Simulation summary

| formula | symmetry | method | result |
|---|---|---|---|
| CrLiSi2O6 pyroxene | No. 14 | r2SCAN+U | formation energy per atom -2.9 eV atom⁻¹ |
| AlNbTa14 | No. 65 | r2SCAN | ρλ along the worst axis 14.6 ×10⁻¹⁶ Ω m² |
| Sn4Pb3Ce3 | No. 65 | r2SCAN | magnetic moment 0.1 μB per atom |
| Ca2In4Sn3 | C2/m | r2SCAN | density of states at the Fermi energy 0.51 per eV per atom |